First-principles data

* amorphous GeSe2, one HCl molecule, at one cell's lowest site, centred 3.51 Å from the nearest atom of the undisturbed glass, closest contact H to Se 2.40 Å: r2SCAN+rVV10 (remark: not checked against measurements; a learned potential made the glass) solution energy (from the free gas, negative if bound) -0.47 eV, zero-point correction to the solution energy 0.04 eV
* Ta2AlC [P63/mmc], interstitial V: PBEsol on r2SCAN geometries (remark: not checked against measurements) solution energy (against bulk V) 2.57 eV
* TiSi2 [Cmcm, orthorhombic], Ni substituting for Ti, Δμ_i ≤ 0 and vacancy E_f ≥ 0 as the only bounds on the rich limits, no limits from other compounds: r2SCAN (remark: not checked against measurements) solution energy (Ti-rich, Ni from bulk Ni) 2.34 eV, solution energy (Si-rich, Ni from bulk Ni) 0.93 eV
* NiSi2 [Fm-3m, cubic], Ru at an interstitial site: optB86b-vdW on r2SCAN geometries (remark: not checked against measurements; it pushes an atom of Ni off its site) solution energy (against bulk Ru) 0.32 eV